Simulation summary

Q: What does revTPSS give for Ni8TiGeSi6 (R3)?
A: The density of states within about 0.4 eV of the Fermi level is 0.460 states/eV per atom.

Task: estimate the r2SCAN+SOC result for the (001) surface plane of PaC2 (I4/mmm) (15.2 Å thick).
Answer: work function 4.4 eV

Task: estimate the GGA-PBE result for the (100) surface plane of SnO2 (I4/m) (16.2 Å thick).
Answer: ionization potential 7.1 eV
As measured, SnO2 (P42/mnm) has an ionisation energy of 7.9 eV (valence band maximum relative to vacuum).

Task: estimate the GGA-PBE result for the point defect Cu_Li (site 4 of 6) in Li11Mg (P-6m2) (site fraction 1/44).
Answer: density of states within about 0.4 eV of the Fermi level 0.436 states/eV per atom

Task: estimate the GGA-PBEsol result for the (010) surface plane of GaBAl2As2Sb2 (Cm) (6.0 Å thick).
Answer: surface energy 0.7 J/m²

Q: What does r2SCAN+D3(BJ) give for the point defect Al_Ti in ZnTiO3 (Pna2_1) (site fraction 1/8)?
A: The net spin moment of the cell is 1 μB and the largest spin moment on one atom is 0.182 μB.

Q: What does LDA give for a 2D slab of NbWReS6 (Cm) (thickness 1 layer)?
A: The ionization potential is 6.0 eV.

Q: What does GGA-PBEsol give for a thin (11-20)-oriented layer of NiCu (around 7 Å thick, {110} surface in the parent cubic setting, substitutional Ru on the outermost Cu sites)?
A: The density of states within about 0.2 eV of the Fermi level is 1.273 states/eV per atom, the spin polarisation near the Fermi level is -50.40 % and the largest spin moment on one atom is 1.645 μB.

Q: What does GGA-PBE give for the point defect N_Se in YSeH (P-6m2) (site fraction 1/8) (remark: doubtful: the moment doesn't fit the electron count, so bands are partly filled on this k-mesh)?
A: The net spin moment of the cell is 0.652 μB and the largest spin moment on one atom is 0.320 μB.

Q: What does GGA-PBEsol give for Co (Fm-3m)?
A: The lattice constant a is 3.460 Å, the density is 9.446 g/cm³, the mean distance to the nearest neighbour is 2.447 Å and the shortest distance between two atoms is 2.447 Å.
As measured, it has a = 3.548 Å (β, fcc, in vacuo) and a density of 8.8 g/cm³ (fcc, 298 K).

Task: estimate the vdW-DF result for the point defect Bi_Mo in MoVS4 (P-6m2) (site fraction 1/4).
Answer: density of states within about 0.4 eV of the Fermi level 0.471 states/eV per atom, spin polarisation near the Fermi level -18.19 %, net spin moment of the cell 2.716 μB and largest spin moment on one atom 0.701 μB

Task: estimate the r²SCAN result for the point defect V_W^{×} (site 1 of 2) in MgZnW2O8 (P2) (24-atom simulation cell, with respect to the elemental phases) (remark: doubtful: it includes the strain energy of another functional's geometry).
Answer: defect formation energy 17.5 eV

Task: estimate the GGA-PBEsol result for the (11-20) surface plane of HgZnTe2 (R3m) (4.4 Å thick).
Answer: ionization potential 5.2 eV

Q: What does r²SCAN give for the point defect B_Si (site 2 of 2) in VSiC2 (P3m1) (site fraction 1/8)?
A: The lattice constant a is 3.096 Å, the lattice constant c is 10.27 Å, the mean distance from the doped site to its 4 nearest neighbours is 1.770 Å and the change in volume per atom is -2.116 %.

Task: estimate the GGA-PBE result for the point defect V_Li^{×} (10-fold site) in Li2Zn2PAs (R3m) (biaxial ε∥ = +1.2% in (0001) ({111} in cubic indices), 24 atoms/cell, μi from the pure elements).
Answer: defect formation energy 1.6 eV

Task: estimate the LDA result for a thin (110)-oriented layer of ZnO (t ≈ 9 Å, outermost Zn atoms replaced with Fe).
Answer: net moment 0.7 μB per atom

Q: What does revPBE give for the (110) surface of TiRhCoAl (P4mm) (4.2 Å film)?
A: The work function is 4.2 eV.

Task: estimate the PBE+D3(BJ) result for a 2D slab of PbSn3O4 (Pmm2) (2-layer stack).
Answer: computed band gap 1.1 eV

Task: estimate the PBEsol+U result for the (100) surface plane of HfTiO4 (Pmn2_1) (3.9 Å thick).
Answer: electron affinity 3.0 eV

Q: What does GGA-PBEsol give for the point defect Fe_Ru in RuNiSi2 (P2_1) (12.5% Fe doping)?
A: The lattice constant a is 4.543 Å, the lattice constant b is 4.583 Å, the lattice constant c is 4.544 Å, the mean distance from the doped site to its 13 nearest neighbours is 2.579 Å and the change in volume per atom is -1.146 %.

Task: estimate the PBE0+D4 result for In2Ga3P5 (R3m).
Answer: computed widest gap near the Fermi level 2.369 eV and computed gap between filled and empty levels 2.369 eV
Measurements on Ga0.6In0.4P (alloy, F-43m) find an optical gap of 1.85 eV (approximate, 3.5-4 nm film made by ion implantation on GaP(111), optical absorption).

Task: estimate the PET-MAD-S 1.6 (machine-learned potential) result for the (111) surface plane of PbF2 (Fm-3m) (6.9 Å thick).
Answer: surface energy 0.3 J/m²

Task: estimate the PBE+D3(BJ) result for the point defect V_Br^{×} in SbOBr (P4/nmm) (24 atoms/cell).
Answer: mean outward shift of the defect site's first shell of neighbours 0.008 Å and largest shift of a host atom 0.048 Å

Task: estimate the r2SCAN+D3(BJ) result for the point defect As_Se (site 4 of 4) in Hf2ZrS2Se4 (Cm) (site fraction 1/12).
Answer: computed widest gap near the Fermi level 0.714 eV and computed gap between filled and empty levels 0.000 eV

Q: What does PET-OMat-S (machine-learned potential) give for the point defect V_Sc^{×} (site 1 of 3) in Sc2AlN3 (P-3m1) (48-atom simulation cell, with respect to the elemental phases)?
A: The defect formation energy is 8.7 eV.

Task: estimate the PBE+D3(BJ) result for P substituting for Te (next to 3 Sb) in BiSbTe3 (R-3m) (16.7% P).
Answer: lattice constant a 4.197 Å, lattice constant c 58.90 Å, mean distance from the doped site to its 3 nearest neighbours 2.732 Å and change in volume per atom -7.856 %

Q: What does PBEsol0 give for the point defect V_Mo^{×} (next to 6 Te) in Mo2STe3 (P3m1) (24 atoms/cell)?
A: The computed widest gap near the Fermi level is 0.891 eV and the computed gap between filled and empty levels is 0.891 eV.

Q: What does PBE+D3(BJ) give for a sheet of PTaC2 (P3m1) (2 layers)?
A: The mean distance to the nearest neighbour is 1.950 Å, the height between the outermost atoms is 21.88 Å and the mean spacing of the layers is 12.56 Å.

Q: What does LDA give for the point defect V_N^{×} in AlNbN2 (R-3m) (28-atom simulation cell, with respect to the elemental phases)?
A: The defect formation energy is 3.7 eV.

Q: What does LDA give for the (110) surface plane of VMoNi4 (C2/m) (9.8 Å thick) (remark: doubtful: it includes the strain energy of another functional's geometry)?
A: The surface energy is 3.4 J/m².

Task: estimate the PBE+D3(BJ) result for a 2D slab of BiTeCl (P6_3mc) (4-layer stack).
Answer: cleavage energy 0.4 J/m²

Q: What does r²SCAN give for CoCu2 (C2/m)?
A: The density of states within about 0.2 eV of the Fermi level is 0.613 states/eV per atom, the spin polarisation near the Fermi level is -52.64 % and the largest spin moment on one atom is 1.835 μB.